{"compound": "fluorinated monoclinic ZrO2(-111) surface at a F coverage of 18.0 nm⁻²", "system": "reaction ZrCl3* + F* + SiCl4(g) → ZrCl4* + SiFCl3(g) at a top Zr atom (originally bonded to 6 F; already out on the surface, 6.4 Å from its lattice site), in a rebuilt form of the surface, 1.33 nm² cell", "method": "HSE06-D3(BJ)//r2SCAN+rVV10", "remark": "not checked against measurements; a state may be metastable; the surface has many rebuilt forms, and lower ones may exist; the surface is metastable, as it has a lower form", "ΔE_uptake of the ligand [eV]": -0.07}
{"compound": "(100) HfF4", "system": "reaction Hf* + F* + H2O(g) → Hf(OH)* + HF(g) at a top Hf atom (originally bonded to 6 F), 1.52 nm² cell", "method": "rev-vdW-DF2//r2SCAN+rVV10", "remark": "not checked against measurements", "ΔE_uptake of the ligand [eV]": 0.18}
{"compound": "β-ZrF4(100)", "system": "reaction Zr(OH)2* + F* + H2O(g) → Zr(OH)3* + HF(g) at a top Zr atom (originally bonded to 6 F), 1.54 nm² cell", "method": "RPBE//r2SCAN+rVV10", "remark": "not checked against measurements", "ΔE_uptake of the ligand [eV]": 0.51}
{"compound": "β-ZrF4(-111) surface", "system": "reaction Zr* + F* + SiH4(g) → ZrH* + SiH3F(g) at a top Zr atom (originally bonded to 6 F), 1.80 nm² cell", "method": "RPBE//r2SCAN+rVV10", "remark": "not checked against measurements", "ΔE_uptake of the ligand [eV]": 1.01}